First-principles data

GGA-PBEsol run on GaNiAu4 in No. 65 finished: volume = 15.5 Å³/atom